Computed values

gaseous Sb(SiMe3)3 | PBE0-D3(BJ) | Sb-Si bond length (central atom to ligand) 2.568 Å | IAO charge on the central Sb -0.20 e | Bader charge of the central Sb atom -0.45 e
gaseous Sb(SiMe3)2⁻, singlet, anion of: bis(trimethylsilyl)antimony | ωB97X-D3(BJ) | Sb–Si interatomic distance (central atom to ligand) 2.484 Å | Si–Sb–Si angle 94 degrees
gaseous Sb(SiH3)3 | PBE0-D3(BJ) | Sb-Si bond length (central atom to ligand) 2.566 Å | IAO charge on the central Sb -0.03 e | Bader charge of the central Sb atom -0.22 e